Q: What does RPBE//rev-vdW-DF2 give for the reaction Ni(EtCp)2* → Ni(EtCp)* + (EtCp)* on Al/Ni-terminated NiAl(110) precovered with 4.9 C2H5 per nm² (periodic surface cell of 1.64 square nanometres) (remark: only an estimate, as no saddle converged)?
A: The Ea,app (from the gas-phase reactant) is 3.35 eV.

Task: estimate the r2SCAN+rVV10//rev-vdW-DF2 result for the reaction CH3CH2OH* → CH3CH2O* + H* on Mo(110) precovered with 1.7 C6H6 per nm² (1.75 nm² cell) (remark: the same calculation in rev-vdW-DF2 missed its lab check on clean surfaces' barriers; any barrier to entering the layer is left out).
Answer: Ea,app (from the gas-phase reactant) -0.75 eV

Q: What does r2SCAN+rVV10//rev-vdW-DF2 give for the reaction Co(iPr-amd)2* → Co(CH3CH(CH3)NC(CH2)NCH(CH3)CH3)(iPr-amd)* + H* on Si-terminated CoSi2(111) precovered with 6.1 H per nm² (1.49 nm² cell, iPr-amd: N,N'-diisopropylacetamidinate) (remark: the same calculation in rev-vdW-DF2 missed its lab check on clean surfaces' barriers; any barrier to entering the layer is left out; may be bound too weakly, as this method favours another spin)?
A: The Ea,app (from the gas-phase reactant) is -1.08 eV.

Q: What does rev-vdW-DF2 give for the reaction HCHO* → HCO* + H* on Ru(0001) precovered with 1.3 hfac per nm² (1.59 nm² cell, hfac: hexafluoroacetylacetonate) (remark: this method missed its lab check on clean surfaces' barriers; any barrier to entering the layer is left out)?
A: The Ea,app (from the gas-phase reactant) is -1.33 eV.

Q: What does RPBE//rev-vdW-DF2 give for the reaction Rh(acac)(cod)* → Rh(CH3C(O)CHC(CH2)O)(cod)* + H* on Rh(111) precovered with 15.9 Zn per nm² (1.57 nm² cell, acac: acetylacetonate, cod: 1,5-cyclooctadiene)?
A: The Ea,app (from the gas-phase reactant) is 2.95 eV.

Task: estimate the r2SCAN+rVV10//rev-vdW-DF2 result for the reaction Ru(acac)3* → Ru(CH3C(O)CC(CH3)O)(acac)2* + H* on Al-terminated RuAl(100) precovered with 2.5 CH3 per nm² (1.61 nm² cell, acac: acetylacetonate) (remark: the same calculation in rev-vdW-DF2 missed its lab check on clean surfaces' barriers; any barrier to entering the layer is left out).
Answer: Ea,app (from the gas-phase reactant) -1.41 eV

Q: What does r2SCAN+rVV10//rev-vdW-DF2 give for the elementary step Si2H6(ads) → SiH3SiH2(ads) + H(ads) on CsCl-structured RuSi(110) terminated by both Ru and Si, at PF3 precoverage of 3.1 nm⁻² (periodic surface cell of 0.97 square nanometres) (remark: the same calculation in rev-vdW-DF2 missed its lab check on clean surfaces' barriers)?
A: The Ea,app (from the gas-phase reactant) is -1.64 eV and the change in apparent activation energy relative to the clean surface, both measured from the gas phase is 0.90 eV.

Task: estimate the RPBE//rev-vdW-DF2 result for the reaction Ni(CH2CHCH2)2* → Ni(CH2CHCH2)* + CH2CHCH2* on Ni-terminated δ-Ni2Si(100) (axes b < a < c) precovered with 2.9 CH2CHCH2 per nm² (1.05 nm² cell) (remark: the saddle has no imaginary mode on a rigid slab).
Answer: Ea,app (from the gas-phase reactant) 2.32 eV and change in apparent activation energy relative to the clean surface, both measured from the gas phase 3.37 eV

Task: estimate the r2SCAN+rVV10//rev-vdW-DF2 result for the reaction Ir(EtCp)(cod)* → Ir(cyclo[C(CHCH3)CHCHCHCH])(cod)* + H* on Ir(211) precovered with 7.7 NH per nm² (1.82 nm² cell, cod: 1,5-cyclooctadiene) (remark: the same calculation in rev-vdW-DF2 missed its lab check on clean surfaces' barriers).
Answer: Ea,app (from the gas-phase reactant) 0.05 eV

Q: What does RPBE//rev-vdW-DF2 give for the splitting of surface-bound MoOCl4 into adsorbed MoOCl3 and one chlorine adatom on the silicon-terminated (110) face of Mo3Si precovered with 5.2 iodine atoms per square nanometer (periodic surface cell of 1.35 square nanometres) (remark: any barrier to entering the layer is left out; only an estimate, as no saddle converged)?
A: The Ea,app (from the gas-phase reactant) is -0.12 eV.

Q: What does RPBE//rev-vdW-DF2 give for the reaction SiH3N(CH3)2* → SiH2N(CH3)2* + H* on Si-terminated tetragonal MoSi2(112) precovered with 14.5 F per nm² (1.24 nm² cell) (remark: the layer has a lower arrangement that the search missed; the barrier may be too high, as the path starts above the reactants' lowest state; the surface itself rearranges; the layer rearranges into a higher form than its reference, and a lower one may exist; may include a further rebuilding of the surface)?
A: The Ea,app (from the gas-phase reactant) is 1.83 eV and the change in apparent activation energy relative to the clean surface, both measured from the gas phase is 1.61 eV.

Task: estimate the rev-vdW-DF2 result for adsorbed SiH3Cl → adsorbed SiH3 + adsorbed Cl on Ni/Si-terminated NiSi(111) bearing 1.9 Me-amd ligands per nm² (1.54 nm² cell, Me-amd: N,N'-dimethylacetamidinate) (remark: this method missed its lab check on clean surfaces' barriers; the saddle has no imaginary mode on a rigid slab; the layer rearranges into a higher form than its reference, and a lower one may exist; the search may have missed a lower arrangement of the layer; a lower path, on which other bonds change too, may exist; the barrier may be too low, as DFT didn't follow the whole path; getting through the layer probably has a higher barrier).
Answer: Ea,app (from the gas-phase reactant) 0.02 eV

Q: What does RPBE//rev-vdW-DF2 give for the reaction AlH3(N(CH3)3)* → AlH2(N(CH3)3)* + H* on Al/Sc-terminated Al3Sc(111) precovered with 3.4 N(CH3)2 per nm² (1.16 nm² cell) (remark: the layer rearranges into a higher form than its reference, and a lower one may exist)?
A: The Ea,app (from the gas-phase reactant) is 1.19 eV.

Q: What does r2SCAN+rVV10//rev-vdW-DF2 give for the reaction Cu(hfac)(cod)* → Cu(hfac)* + cod* on Al-terminated θ-CuAl2(001) precovered with 3.8 C2H5 per nm² (1.83 nm² cell, cod: 1,5-cyclooctadiene, hfac: hexafluoroacetylacetonate) (remark: the same calculation in rev-vdW-DF2 missed its lab check on clean surfaces' barriers; the surface itself rearranges; the layer rearranges into a higher form than its reference, and a lower one may exist; further bonds break past the saddle)?
A: The Ea,app (from the gas-phase reactant) is -2.17 eV.

Q: What does optB88-vdW//rev-vdW-DF2 give for the reaction SiH2I2* → SiHI2* + H* on Si-terminated C54-TiSi2(111) precovered with 3.9 (Cp) per nm² (1.82 nm² cell) (remark: the same calculation in rev-vdW-DF2 missed its lab check on clean surfaces' barriers; the layer has a lower arrangement that the search missed; the layer rearranges into a higher form than its reference, and a lower one may exist; any barrier to entering the layer is left out; only an estimate, as no saddle converged)?
A: The Ea,app (from the gas-phase reactant) is 0.73 eV.

Q: What does RPBE//rev-vdW-DF2 give for SiH3N(CH3)2_ad → N(CH3)2_ad + SiH3_ad on F-precovered TaSi2(10-12) (Si-term., 15.7 F_ad/nm²) (periodic surface cell of 1.53 square nanometres) (remark: the layer has a lower arrangement that the search missed; the barrier may be too high, as the path starts above the reactants' lowest state; the surface itself rearranges; counts from the reactant's rearranged layer; the top may be too high, as its layer is in a higher form than the reactant's; the search may have missed a lower arrangement of the layer; may include a further rebuilding of the surface; only an estimate, as no saddle converged)?
A: The Ea,app (from the gas-phase reactant) is 2.70 eV.